Task: estimate the TASK on r2SCAN geometries result for P-4m2 GaAlAs2 doped with 1.4×10²¹ cm⁻³ Cd (12.5% of the Al sites) (ordered alloy phase, periodic dopants in the neutral charge state, undoped r2SCAN lattice vectors, spin-orbit effects omitted) (remark: the same calculation in HSE06 missed its lab check; the mass is rough, as the band is strongly mixed).
Answer: m*_opt (holes) 0.528 mₑ and Drude plasma frequency 1.89 eV

Task: estimate the TASK on r2SCAN geometries result for P-4m2 Si3Ge doped with 1.5×10²¹ cm⁻³ Tl (4.17% of the Si sites) (chemically ordered alloy, supercell of neutral dopants, mm2 dopant site with 2 Si and 2 Ge nearest neighbors, lattice constants from undoped r2SCAN, SOC not included) (remark: the same calculation in HSE06 missed its lab check; another form is close in energy, and other methods may prefer it; the band is ill-defined at some k-points; the mass is rough, as the band is strongly mixed).
Answer: m*_opt (holes) 0.353 mₑ and Drude plasma frequency 2.43 eV

Q: What does LAK on r2SCAN geometries give for InSb (F-43m) with C on 6.25% of the Sb sites (9.0×10²⁰ cm⁻³) (periodic array of neutral dopants, at the undoped r2SCAN+rVV10 lattice, no spin-orbit coupling) (remark: the same calculation in HSE06 missed its lab check)?
A: The m*_opt (holes) is 0.430 mₑ and the Drude plasma frequency is 1.70 eV.

Task: estimate the DFT-r2SCAN result for SiGe (space group F-43m) doped with 7.3×10²⁰ cm⁻³ Zn occupying 3.12% of the Si sublattice (ordered alloy phase, periodic dopants in the neutral charge state, undoped r2SCAN lattice vectors, spin-orbit effects omitted) (remark: the same calculation in HSE06 missed its lab check; the band is ill-defined at some k-points; the mass is rough, as the band is strongly mixed).
Answer: m*_opt (holes) 0.364 mₑ and Drude plasma frequency 2.36 eV

Task: estimate the LAK on r2SCAN+rVV10 geometries result for antimony-doped 2H-MoTe2 (P63/mmc) at a doping level of 5.4×10²⁰ atoms/cm³ (2.08% Te-site substitution) (ordered uncharged dopants in a bulk layered crystal, r2SCAN+rVV10-optimized lattice of the undoped material, spin-orbit effects ignored) (remark: the same calculation in HSE06 missed its lab check; the mass is rough, as the band is strongly mixed; the sampled k-points may miss some valleys).
Answer: m*_opt (holes) 1.10 mₑ and Drude plasma frequency 0.822 eV